Simulation summary

We ran rev-vdW-DF2//r2SCAN+rVV10 on the reaction CoCp2 → Co(C5H5)* + C5H5* (dissociative adsorption) on bare W(110) surface (cell cross-section 1.13 nm² parallel to the surface) (remark: r2SCAN+rVV10 missed its lab check on barriers; a higher saddle may lie on the way; its electronic state is in doubt; the saddle covers only a later part of the step) and found that its transition-state energy relative to an intermediate is 0.74 eV and its transition state energy with respect to the isolated reactants is -2.68 eV. When the Pd(111)/wz-Zn0.67Mg0.33O(0001)/Pd(111) heterostructure under short-circuit conditions (sharp-interface monodomain model, 8 cation planes, ordered supercell with zigzag minority-cation chains, Pd (fcc, Fm-3m) strained to the film's in-plane cell) is calculated with PBEsol with a finer k-mesh on r2SCAN+rVV10 geometries (remark: the same calculation in HSE06 missed its lab check; sensitive to spin), the n-type SBH (polarization away from the interface) is 0.35 eV, the electron Schottky barrier height with polarization pointing toward the interface is 0.56 eV, the hole SBH at the interface on the tail side of the polarization vector is 1.28 eV and the EF − EV at the interface that the polarisation points towards is 1.06 eV. We ran r2SCAN+rVV10//rev-vdW-DF2 on the reaction SiH3N(CH3)2* → N(CH3)2* + SiH3* on Ni/Si-terminated NiSi(111) precovered with 2.6 PF3 per nm² (1.16 nm² cell) (remark: the same calculation in rev-vdW-DF2 missed its lab check on clean surfaces' barriers; the layer rearranges into a higher form than its reference, and a lower one may exist; an adsorbed state may be short-lived; the saddle has no imaginary mode on a rigid slab) and found that its Ea from the adsorbed reactant is 0.27 eV. When the Si(OH)2F-GeH3 + HO2⁻ reaction in aqueous solution (Si–Ge bond oxidation, SiGe cluster model) (3 additional explicit water molecules, 1 M etchant, stepwise oxidation) is calculated with ωB97M-V/SMD//B3LYP-D4 (remark: this method missed its lab check; the vibrations don't confirm a saddle; ωB97M-V's barriers for Ge and SiGe are far above those from measured etch rates), the gas-phase ΔEel part of the activation Gibbs energy at 25 °C is 18.8 kJ mol⁻¹, the continuum solvation term of the activation Gibbs energy ΔG‡ at 25 °C is 10.9 kJ mol⁻¹, the ZPE correction to the activation free energy at 25 °C is -2.1 kJ mol⁻¹, the thermal enthalpy term in the activation free energy at 25 °C is -3.3 kJ mol⁻¹ and the entropy correction (-TΔS) to the Gibbs activation energy at 25 °C is 8.4 kJ mol⁻¹.